solid Fe(C11H16BO2)(C5H5) (C11H16BO2 has SMILES CC1(C)OB([c-]2cccc2)OC1(C)C) (molecular crystal, space group P21/c, 4 formula units per primitive cell) was studied in rev-vdW-DF2, where its density equals 1.443 g/cm³ and its lattice constant along the unique axis equals 7.474 Å. solid Er(C14H26NO2)3 (C14H26NO2 has SMILES COCCN=C(C=C([O-])C(C)(C)C)C(C)(C)C) (molecular crystal, space group P21/c, 4 formula units per primitive cell) was studied in rev-vdW-DF2, where its density equals 1.287 g/cm³ and its lattice constant along the unique axis equals 26.922 Å. A random distribution of Hf on the Ir sublattice of Ir (Fm3̄m) (concentration of 12.0 per 100 host sites) was studied in DFT-PBEsol, where its density equals 21.6 g/cm³ and its volume change from the perfect crystal with as many sites (uncertain by 0.5 points or more) equals 3.9 %. Within r2SCAN+rVV10, tetragonal (P42/nmc) ZrO2 with Nd on 6.25% of the cation sites and compensating vacancies on 1.56% of the O sites (clamped to the polar phase's (111) plane at +2% biaxial strain, in its own lowest orientation, one quasi-random Zr30Nd2O63 cell) (remark: the tetragonal cell is distorted, and is tetragonal only on average) is found to have a density of 6.010 g/cm³ and an effective polar phonon frequency of 182 cm-1.